Calculated properties

Compound; System; Functional; Remark; Length of the Hf-O bond created by the reaction, measured in the product [angstrom]
4H-SiC(0001) with each outermost Si atom capped by a single OH; reaction O-H* + Hf(NEtMe)4 → O-Hf(NEtMe)3* + HNEtMe (Hf(NEtMe)4 = tetrakis(ethylmethylamido)hafnium), 1.80 nm² cell; r2SCAN+rVV10; on the hexagonally stacked one of this polytype's two terraces; 1.98
disordered RuO2 layer on Ru(0001), with 3.8 OH per nm² (a model of ruthenium's native oxide); reaction O-H* + HfCp(OMe)3 → O-Hf(OMe)3* + CpH (HfCp(OMe)3 = (cyclopentadienyl)trimethoxohafnium), 1.57 nm² cell; r2SCAN+rVV10; "one patch of a glass that a learned potential made; other bonds change too"; 1.93
amorphous InGaZnO4 with 6.9 OH per nm²; reaction O-H* + Hf(NEtMe)4 → O-Hf(NEtMe)3* + HNEtMe (Hf(NEtMe)4 = tetrakis(ethylmethylamido)hafnium), 2.33 nm² cell; r2SCAN+rVV10; "one patch of a glass that a learned potential made; other bonds change too; the slab has a lower form"; 2.00
hydroxylated monoclinic HfO2(-111) surface with 2.3 terminal and 2.3 bridging OH groups per nm²; reaction O-H* + HfCp(NMe2)3 → O-Hf(NMe2)3* + CpH (HfCp(NMe2)3 = (cyclopentadienyl)tris(dimethylamido)hafnium), 1.31 nm² cell; r2SCAN+rVV10; -; 1.92